[r²SCAN+rVV10] amorphous Si3N4 with surface densities of 4.3 NH2 and 4.3 NH per nm², tricarbonyl(trimethylenemethane)ruthenium adsorbed on a full inhibitor layer of butanoic acid (bound by nPrCOOH + NH2* → C4H7O2* + NH3; 4.3 per nm²), less one molecule per cell,, A = 1.16 nm² per cell (remark: not checked against measurements; one patch of a glass that a learned potential made; the slab has a lower form): molecular adsorption energy (negative if bound) = -0.60 eV
[rev-vdW-DF2//r²SCAN+rVV10] bare Ru(0001) slab, HfCl4 adsorbed on a full inhibitor layer of 1,2,4-triazole (bound by triazole → C2H3N3*; 3.8 per nm²), A = 1.57 nm² per cell (remark: not checked against measurements): molecular adsorption energy (negative if bound) = -2.16 eV
[r²SCAN+rVV10] clean RuO2 (110) facet, H2 adsorbed, A = 1.18 nm² per cell (remark: r2SCAN+rVV10's magnetism here may be an artefact): molecular adsorption energy (negative if bound) = -0.49 eV
[RPBE//r²SCAN+rVV10] bare Cu(111) slab, dicarbonyl(methylcyclopentadienyl)(nitrosyl)molybdenum adsorbed, A = 0.88 nm² per cell (remark: not checked against measurements): molecular adsorption energy (negative if bound) = 1.19 eV
[optB88-vdW//r²SCAN+rVV10] OH-terminated amorphous SiO2 (4.1 OH nm⁻²), bis(ethylbenzene)molybdenum adsorbed on a full inhibitor layer of trimethoxy(propyl)silane (bound by Si(nPr)(OMe)3 + H* → SiC5H13O2* + CH4O; 2.8 per nm²), A = 1.45 nm² per cell (remark: not checked against measurements; one patch of a glass that a learned potential made; the slab has a lower form): molecular adsorption energy (negative if bound) = -0.96 eV
[optB88-vdW//r²SCAN+rVV10] hydroxylated monoclinic ZrO2(-111), with 4.5 bridging OH per nm², tricarbonyl(trimethylenemethane)ruthenium adsorbed on a full inhibitor layer of trimethoxy(propyl)silane (bound by Si(nPr)(OMe)3 + H* → SiC5H13O2* + CH4O; 2.3 per nm²), 1.33 nm² cell (remark: not checked against measurements; includes a rearrangement of the surface): molecular adsorption energy (negative if bound) = -0.58 eV
[r²SCAN+rVV10] H-terminated Si(100)-(2×1), one H per surface dimer atom, (1-ethyl-1,4-cyclohexadiene)(ethylbenzene)ruthenium adsorbed, A = 1.18 nm² per cell (remark: not checked against measurements): molecular adsorption energy (negative if bound) = -0.64 eV
[r²SCAN+rVV10] bare Mo(110), MoOF4 adsorbed on a full inhibitor layer of butanethiol (bound by BuSH → C4H9S* + ½ H2; 5.9 per nm²), less one molecule per cell,, 1.54 nm² cell (remark: not checked against measurements; it binds more strongly between the inhibitors; the adsorbed precursor is ionized, so this holds only at about one per cell): molecular adsorption energy (negative if bound) = -1.68 eV
[HSE06-D3(BJ)//r²SCAN+rVV10] amorphous HfO2 with 6.7 OH per nm², HfI4 adsorbed on a full inhibitor layer of (dimethylamino)trimethylsilane (bound by SiMe3(NMe2) + H* → SiC3H9* + C2H7N; 2.5 per nm²), less one molecule per cell,, 1.19 nm² cell (remark: not checked against measurements; includes a rearrangement of the surface; it binds more strongly between the inhibitors; one patch of a glass that a learned potential made): molecular adsorption energy (negative if bound) = -1.97 eV
[r²SCAN+rVV10] bare W(110) slab, MoCl5 adsorbed on a full inhibitor layer of 1,2,4-triazole (bound by triazole → C2H3N3*; 2.7 per nm²), less one molecule per cell,, A = 1.48 nm² per cell (remark: not checked against measurements): molecular adsorption energy (negative if bound) = -6.78 eV
[RPBE//r²SCAN+rVV10] bare Co(0001), ethanol adsorbed, 0.84 nm² cell (remark: not checked against measurements): molecular adsorption energy (negative if bound) = 0.08 eV
[optB88-vdW//r²SCAN+rVV10] clean TiN (100) facet, CF3COOH adsorbed, A = 1.16 nm² per cell (remark: not checked against measurements): molecular adsorption energy (negative if bound) = -1.49 eV
[HSE06-D3(BJ)//r²SCAN+rVV10] OH-terminated amorphous Al2O3 (7.2 OH nm⁻²), MoO2Br2 adsorbed on a full inhibitor layer of bis(dimethylamino)dimethylsilane (bound by SiMe2(NMe2)2 + H* → SiC4H12N* + C2H7N; 1.8 per nm²), less one molecule per cell,, A = 1.11 nm² per cell (remark: not checked against measurements; includes a rearrangement of the surface; one patch of a glass that a learned potential made; the slab has a lower form): molecular adsorption energy (negative if bound) = -1.74 eV
[ωB97M-V//r²SCAN+rVV10] OH-terminated amorphous Ta2O5 (4.7 OH nm⁻²), H2 adsorbed on a full inhibitor layer of aniline (bound by aniline + OH* → C6H6N* + H2O; 3.9 per nm²), A = 1.27 nm² per cell (remark: r2SCAN+rVV10 missed its lab check on layers' densities and losses; one patch of a glass that a learned potential made; the slab has a lower form): molecular adsorption energy (negative if bound) = -0.13 eV
[ωB97M-V//r²SCAN+rVV10] Si0.5Ge0.5(100)-(2×1), with one Cl on each dimer atom, Si2H6 adsorbed, 1.22 nm² cell (remark: not checked against measurements; a lower, reacted state exists; one random arrangement of the alloy): molecular adsorption energy (negative if bound) = -0.28 eV